{"compound": "WZr3HfC5", "space_group": "R3m", "method": "r²SCAN+SOC", "remark": "doubtful: the cells may differ in a second way, such as a distortion that only some of them made, so their differences needn't come from the stated change", "mean density of states in a window of roughly ±0.4 eV centred on E_F [states/eV per atom]": 0.212}
{"compound": "Zr2N", "space_group": "I41/amd", "system": "(001) face, 11.9 Å thick layer", "method": "BEEF-vdW", "remark": "doubtful: it includes the strain energy of another functional's geometry", "surface energy γ [J/m^2]": 1.74}